{"compound": "low-density non-crystalline InGaZnO4 (mass density 5.53 g/cm³)", "system": "Ga atom (neighbours O at 1.85, 1.88 and 1.88 Å; H at 1.55 Å; nearest metal Zn at 3.09 Å; 1.55 Å from the defect) at an O vacancy holding one H (charge -1; as H on metal; the missing O was bonded to 1 Ga and 2 Zn; nearest metals Ga at 1.6 Å, Zn at 2.4 Å, Zn at 2.8 Å, Zn at 3.3 Å and Ga at 3.3 Å)", "method": "LAK ΔSCF on r2SCAN geometries", "remark": "not checked against measurements; a learned potential made the glass; metals trap two of the electrons, and in HSE06 such forms are almost never as stable as charge +1; without the cell's charged background, about 0.2 eV higher per unit of positive charge", "ΔBE(Ga 2p) relative to the Ga mean in the defect-free film [eV]": 0.16}
{"compound": "amorphous In-Ga-Zn-O (In:Ga:Zn = 1:2:1)", "system": "Ga atom (neighbours O at 1.86, 1.87, 1.88 and 1.93 Å; nearest metal Ga at 2.89 Å; 2.59 Å from the defect) at an O vacancy (charge +2; the missing O was bonded to 1 In and 2 Ga; nearest metals Ga at 2.0 Å, In at 2.4 Å, Ga at 2.6 Å, Zn at 2.6 Å and In at 3.2 Å)", "method": "HSE06 ΔSCF on r2SCAN geometries", "remark": "not checked against measurements; a learned potential made the glass; includes a lasting rearrangement of the glass; without the cell's charged background, about 0.2 eV higher per unit of positive charge", "ΔBE(Ga 2p) relative to the Ga mean in the defect-free film [eV]": 0.55}